Calculated properties

1. IrSiTe (Pbca, #61): r2SCAN meta-GGA net moment 0.00 μB per atom
2. Ti3Li2Si3C (P63/mcm, #193): r2SCAN meta-GGA density 3.55 g/cm³, energy above competing phases 106 meV/atom, cohesive energy 4.87 eV/atom, states at Fermi level 0.28 per eV per atom
3. Rh4Pd3 (R-3m), (0001) surface: RPBE adsorption energy of H by RPBE -0.20 eV
4. InGe4SbTe6 (P-3m1, #164): r²SCAN+rVV10 net moment 0.00 μB per atom
5. RbGaSe2 (I4/mcm), (301) surface: r2SCAN meta-GGA surface energy 0.24 J/m²
6. CoFeP (P-62m, #189): r2SCAN meta-GGA (remark: the magnetic order is undecided) net moment 0.74 μB per atom
7. (001) VZnBiCaO6 surface (P21/m, #11): r2SCAN meta-GGA surface energy 0.64 J/m²
8. Ag2MgSnSe4 (I-42m): r²SCAN+rVV10 volume 27.0 Å³ per atom